Computed values

Crystal	Space group	System	Functional	Remark	Axial ⁹¹Zr hyperfine coupling b (A∥ = a + 2b) [MHz]
monoclinic ZrO2	P21/c	F on O's site next to Ti on Zr's site, charge -1, spin 1, on the O site with 3 Zr at a mean 2.09 Å, about C1 symmetry, nucleus: Zr with 7 O at 2.09 to 2.27 Å, 3.28 Å from the atom with the most spin	r²SCAN on HSE06 geometries	hardly checked against measurements for such a metal; the isotropic part lacks core polarization; in a test radical the isotropic part was over 25% off the all-electron value	-0.76
ordered Hf0.5Zr0.5O2	Pc	Mg incorporated on the Hf sublattice paired with W incorporated on the Hf sublattice, polar orthorhombic phase, Hf and Zr in alternate (001) planes, charge -1, spin 1/2, about C1 symmetry, nucleus: Zr with 7 O at 2.02 to 2.26 Å, 3.44 Å from the atom with the most spin	r²SCAN on HSE06 geometries	hardly checked against measurements for such a metal; the isotropic part lacks core polarization; in a test radical the isotropic part was over 25% off the all-electron value	0.54